Simulation summary

* oxygen vacancy with 2 neighboring O replaced by 2 N near the interface between amorphous SiO2 and amorphous InGaZnO4 (model 2), within non-crystalline InGaZnO4, 1.2 Å from interface no. 1: HSE (remark: one site in one model; shallow levels aren't counted; includes a wider rearrangement of the stack) thermodynamically stable charge state with E_F at the valence band maximum of amorphous InGaZnO4 3 e, charge state of lowest formation energy at the conduction band minimum of amorphous InGaZnO4 0.00 e
* V_O with added H near the a-Al2O3/a-InGaZnO4 interface, within non-crystalline InGaZnO4, 0.2 Å from interface no. 1: HISS (remark: one site in one model; shallow levels aren't counted; the passivant doesn't stay bonded at the defect; its depth differs with its charge) thermodynamically stable charge state with E_F at the valence band maximum of amorphous InGaZnO4 3 e, charge state of lowest formation energy at the conduction band minimum of amorphous InGaZnO4 1 e